Ti₂SiGe (space group Pmmm), under 10 GPa / GGA-PBE / density of states within about 0.2 eV of the Fermi level: 0.550 states/eV per atom
PbSnO₃ (space group Amm2), biaxial ε_∥ = -1.2%, (001) plane / CHGNet 0.3.0 (machine-learned potential) / energy relative to the unstrained cell: 2.453 meV/atom / mean in-plane stress, positive in tension: -2.265 GPa
Zn₄S₃Se (space group P3m1) / HSE06@PBE / calculated smallest direct gap: 2.732 eV
ε-InSe / MACE-MPA-0+D3(BJ) (machine-learned potential) / elastic constant C44: 8.73 GPa
Hg₆SeTe₅ (space group P3m1), [11̄00], [0001] shear strain component = +2.4% / GGA-PBEsol / mean distance to the nearest neighbour: 2.779 Å / shortest distance from Hg to its first shell of neighbours: 2.666 Å / longest distance from Hg to its first shell of neighbours: 2.834 Å
CoC₂N₂S₂, sheet / r2SCAN+rVV10 / largest spin moment on one atom: 0.828 μB
SnGe (space group C2/m) / PET-OMat-S (machine-learned potential) / volume: 24 Å³ per atom
Sc2GaN3 (space group P-3m1) / LAK / hole mass (harmonic mean over directions): 0.752 m_e
Nb2RuCo (space group P4/mmm) / MACE-MPA-0 (machine-learned potential) (remark: doubtful: it relaxed to a cell whose proportions differ from the given one's by over 8%) / formation energy: -0.1 eV per atom
PtMnS₄ (space group P2/m) / rev-vdW-DF2 / largest spin moment on one atom: 2.776 μB
Ge₂BiSb₃Te₈ (space group R3m) / DFT-LDA (remark: doubtful: the gap is so narrow that the bands may be crossed or inverted) / calculated band gap: 0.1 eV
ReMo₂TaS₈ (space group Pmm2) / r2SCAN+D3(BJ) / longest distance from S to its first shell of neighbours: 2.445 Å
GeSb7 (space group R3m) / GGA-PBE (remark: without LO-TO splitting) / highest zone-center phonon frequency: 159 cm⁻¹
VAg₃Li₄O₆ (space group R3) / r²SCAN / net magnetic moment: 0.0 μB per atom
SiGeC2 (space group P-6m2), -1.5% biaxial strain in the (10-10) plane / HSE / calculated band gap: 2.0 eV
B₂NP (space group Imm2) / rVV10 / lattice constant a: 2.882 Å / lattice constant b: 28.26 Å / lattice constant c: 5.076 Å / density: 2.140 g/cm³ / mean distance to the nearest neighbour: 1.623 Å